* La₄YCu₅ (P4/mmm, no. 123): r2SCAN+SOC calculated VBM–CBM gap 0.0 eV
* PdAu4Sn (P-1): r2SCAN meta-GGA volume 18 A^3/atom
* SnPtO₄ (C2/m, no. 12): rVV10 harmonic mean of the directional hole effective masses 2.316 m_e, Hill shear modulus 55.45 GPa, Young's modulus (Voigt–Reuss–Hill average) 137.7 GPa, Poisson's ratio (Voigt–Reuss–Hill average) 0.241
* TaTe₃ (P2₁/m, no. 11), neutral Te vacancy (site 5 of 6), 32-atom cell: rVV10 (remark: doubtful) total spin moment ms of the cell 0.428 Bohr magnetons, max. atomic spin moment ms 0.112 Bohr magnetons
* Ta3Nb3Pt2 (R32), (10-10) surface, 10.5 Å film: HSE03 (remark: doubtful: it includes the strain energy of another functional's geometry) surface energy γ 2.7 J/m²
* Hf2ZrNbS8 (P3m1), P substituting for S (site 1 of 8), 1 in 24: HSE06+D3(BJ) ΔE_sub 3.0 eV
* YRhAl₅ (P4/mmm, no. 123), neutral Y on the Al site (11-fold site), 56-atom cell, from the pure elements: HSE06 hybrid DFT (remark: doubtful: it includes the strain energy of another functional's geometry) formation energy E_f 1.6 eV
* Ta2RuPdSn2 (I-42d): DFT (PBEsol) volume 19 A^3/atom
* SnGeSe₂, neutral Ge vacancy (site 1 of 2) in a sheet, 32-atom cell, from the pure elements: MACE-MPA-0 (machine-learned potential) formation energy E_f 0.4 eV
* CrCu₈(100) surface (I4/mmm, no. 139), 7.6 Å film: HSE06 hybrid DFT WF 4.3 eV
* ZrRuFeSn (F-43m): DFT (PBEsol) volume 16 A^3/atom
* CuAg3Zn2Si2S8 (C2): r2SCAN meta-GGA ΔEf -0.6 eV/atom
* UWC₂(001) surface (Pnma, no. 62), 16.5 Å film: HSE06 hybrid DFT calculated VBM–CBM gap 0.0 eV
* Nb₂VGe₆ (C222, no. 21): DFT (PBEsol) ΔEf -0.4 eV/atom
* ScPd₅Ag₂(100) surface (I4/mmm, no. 139), 4.0 Å film: DFT (PBEsol) surface energy γ 1.7 J/m²
* HfCu₂Al(101̄0) surface (P6₃/mmc, no. 194), 7.2 Å film: HSE06 hybrid DFT density of states within about 0.2 eV of the Fermi energy 0.354 states/eV per atom
* antiperovskite Ti₃InN, substitutional Y impurity at the In site, 1 in 8: r2SCAN+D3(BJ)-ATM ΔE_sub 2.1 eV
* YAg₂In, (110) slab, about 10 Å thick, with Cd for the outermost Ag: HSEsol calculated VBM–CBM gap 0.0 eV
* Ca₂MgNi₂ (Immm, no. 71): WC ΔEf -0.1 eV/atom
* Pd₂Ni₃(101̄1) surface (R3̄m, no. 166), 6.8 Å film: DFT (PBEsol) surface energy γ 2.1 J/m²
* IrIn₂O₆ (P4₂/mnm, no. 136): r2SCAN meta-GGA density of states within about 0.4 eV of the Fermi energy 0.355 states/eV per atom, spin polarisation in the vicinity of the Fermi level 35.87 %, max. atomic spin moment ms 0.506 Bohr magnetons
* NaBTiO₄ (I4̄, no. 82): HSE06 hybrid DFT ΔEf -2.7 eV/atom
* SnPb₄HgSe₆ (C2, no. 5): PET-MAD-S 1.6 (machine-learned potential) (remark: doubtful: the cell and its end members may not have kept one structure) energy of mixing ΔE_mix (reference states: Sn₅HgSe₆ and Pb₅HgSe₆, both in space group C2/m) 1.072 meV atom⁻¹
* SrNi₂ZnF₈ (Cmmm, no. 65), substitutional H impurity at the F site (next to 2 Ni and 1 Zn), 1 in 32: r2SCAN meta-GGA total spin moment ms of the cell 16 Bohr magnetons, max. atomic spin moment ms 1.760 Bohr magnetons
* Mg2CdZn2O5 (R-3m), neutral Cd-on-Mg antisite, 40-atom cell, from the pure elements: HSE06 hybrid DFT (remark: doubtful: it includes the strain energy of another functional's geometry) formation energy E_f 4.3 eV
* Hf₂ZrC₂N(101̄0) surface (P3̄m1, no. 164), 8.4 Å film: TASK density of states within about 0.2 eV of the Fermi energy 0.522 states/eV per atom
* InGaS₂ (I4/mcm, no. 140): SCAN density of states within about 0.4 eV of the Fermi energy 0.112 states/eV per atom
* Hg₂Zn₃S₄Se(010) surface (Cm, no. 8), 7.9 Å film: BEEF-vdW calculated smallest direct gap 1.533 eV
* Ni₆Au₂Cu₂In₅ (P3m1, no. 156), substitutional Pt impurity at the Ni site (site 2 of 6), 1 in 18: HSE06 hybrid DFT density of states within about 0.4 eV of the Fermi energy 0.364 states/eV per atom
* Ta₈Se₃S (I4mm, no. 107): mBEEF (remark: doubtful: it includes the strain energy of another functional's geometry) energy of mixing ΔE_mix (reference states: Ta₂Se and Ta₂S, both in space group P4/nmm) -2.213 meV atom⁻¹
* CaScCu₂Ge₂ (P3̄m1, no. 164): HSE06 hybrid DFT density of states within about 0.4 eV of the Fermi energy 0.287 states/eV per atom
* Sc₄Te₃Se₃ (C2, no. 5): SevenNet-l3i5+D3(BJ) (machine-learned potential) volume 26 A^3/atom